Calculated properties

According to MACE-MPA-0 (machine-learned potential), Cd5Mn3Se4Te4 [R3m] (remark: not the ground state) has a c$_{44}$ of 10.18 GPa, a ν$_{VRH}$ of 0.351, a polycrystalline P-wave velocity of 3.317 km/s, a polycrystalline transverse sound velocity of 1.589 km/s and a θ$_D$ from the mean sound velocity of 167.7 K.